Task: estimate the r²SCAN result for Zr solute atom at a CSL interface of Cu(111) and Ti(0001) (energetically preferred site, coverage of one solute per 0.66 nm², surface cells matched 4:3, misorientation 30°, Ti in-plane strains -0.6% and -0.6%) (remark: an idealized interface, with no sites tried inside the Ti).
Answer: shortest Zr-Cu distance from the solute 2.60 Å, shortest Zr-Ti distance from the solute 2.66 Å, Hirshfeld magnetic moment of the Zr solute 0.00 μB and Voronoi volume of the Zr solute 14.4 Å³